According to DFT (r2SCAN), CdZn7O8 (space group P3m1) (+2% biaxial strain in the (11-20) plane) has a volume of 13 Å³/atom.

According to hybrid DFT (HSE06), rhombohedral Sr3Ga2O6 (space group R-3c) has a computed energy gap of 4.1 eV.